When one impact of a neutral 50 eV Ar atom on (0001) surface of β-Si3N4 bearing 6.0 NH2 and 6.0 NH per nm², with 4.0 NH2 per nm² replaced by F (perpendicular incidence, aimed 0.1 Å off the highest Si atom, path 0.54 Å from H (0.8 Å above the top) and 0.95 Å from N (at the top), substrate at 0 K, depths from the host's highest atom, positive downward, negative above) is calculated with r2SCAN molecular dynamics (remark: one trajectory, not a mean), the projectile nearest-neighbour distance after 0.8 fs is 2.97 Å, the projectile nearest-neighbour distance after 5 fs is 2.34 Å, the projectile nearest-neighbour distance after 9.2 fs is 1.74 Å, the projectile nearest-neighbour distance after 13.4 fs is 1.35 Å, the projectile nearest-neighbour distance after 18 fs is 1.74 Å and the projectile nearest-neighbour distance after 23.3 fs is 1.88 Å.